Calculated properties

| Compound | Symmetry | System | Functional | Remark | Result |
|---|---|---|---|---|---|
| a-Al2O3 with an OH site density of 7.2 sites/nm² | - | dicarbonyl(methylcyclopentadienyl)(nitrosyl)molybdenum adsorbed on a full inhibitor layer of bis(dimethylamino)dimethylsilane (bound by SiMe2(NMe2)2 + H* → SiC4H12N* + C2H7N; 1.8 per nm²), surface cell area 1.11 nm² | transition-state theory on ωB97M-V//r²SCAN+rVV10 | not checked against measurements; one patch of a glass that a learned potential made; the slab has a lower form; with estimated vibrations | Arrhenius parameter E_a of molecular desorption at 250 °C 0.60 eV; 150 °C rate constant for desorption as the intact molecule, as log10(k/s⁻¹) 10.8; 250 °C rate constant for desorption as the intact molecule, as log10(k/s⁻¹) 12.1; 350 °C rate constant for desorption as the intact molecule, as log10(k/s⁻¹) 13.1 |
| the gas-phase dissociative ionization e⁻ + AlMe(hfac) → AlMe⁺ + hfac + 2 e⁻ | - | hfac: hexafluoroacetylacetonato | B2GP-PLYP-D3(BJ)//ωB97X-D3(BJ) | not checked against measurements | thermodynamic energy threshold E_thr at 0 K 13.08 eV |
| gaseous MoO2Cl | - | 10 Pa mixed with 100 Pa of N2 | unimolecular rate theory on ωB97M-V//PBE0-D3(BJ) | this method missed its lab check on main-group rates | decadic logarithm of the maximum total rate coefficient for single-step unimolecular decomposition in s⁻¹ at 100 °C -47.8; decadic logarithm of the maximum total rate coefficient for single-step unimolecular decomposition in s⁻¹ at 200 °C -35.1; decadic logarithm of the maximum total rate coefficient for single-step unimolecular decomposition in s⁻¹ at 300 °C -26.8; decadic logarithm of the maximum total rate coefficient for single-step unimolecular decomposition in s⁻¹ at 400 °C -21.0 |
| gas-phase reaction Ag(dmae) → Ag + dmae | - | dmae: 2-dimethylaminoethoxo | PBE0-D3(BJ) | not checked against measurements | reaction enthalpy for bond cleavage at 298 K 184.6 kJ/mol; reaction entropy ΔS_r (298 K, 1 bar) 136 J/(mol K) |
| Ta2Si | I4/mcm | Cl on Si's site | RPBE | not checked against measurements | formation energy above that of the most favorable Cl site, at the Ta-rich extreme where the formation energy of a native defect falls to zero 0.00 eV; formation energy above that of the most favorable Cl site, at the Si-rich extreme where the formation energy of a native defect falls to zero 3.08 eV; relative formation energy of Cl (most stable site = 0) at chemical potentials midway between the two limits 0.22 eV |
| an adlayer of Cp on Si-terminated TiSi(210) (axes b < c < a) | - | 1.95 nm² cell | optB88-vdW//rev-vdW-DF2 | not checked against measurements; the surface itself rearranges | average formation energy per adsorbate with respect to CH4 and H2 gases, 3.1 adsorbates/nm² 4.81 eV; average formation energy per adsorbate with respect to CH4 and H2 gases, 3.6 adsorbates/nm² 4.94 eV; average formation energy per adsorbate with respect to CH4 and H2 gases, 4.1 adsorbates/nm² 5.08 eV |
| gas-phase fragmentation of the BiI3⁻ anion to I⁻ and neutral BiI2 | - | - | ωB97M-V//ωB97X-D3(BJ) | not checked against measurements | E_diss at 0 K 1.46 eV |
| Cr(CO)6/W(110), clean surface | - | coverage 0.88 per nm², reacted: split into CrC5O5 (on W) and CO (on W), 1 Cr-C bond opened | rev-vdW-DF2 | the same calculation in r2SCAN+rVV10 missed its lab check; other products may be lower | reactive adsorption energy E_ads vs. gas-phase adsorbate (more negative = stronger binding) -5.15 eV |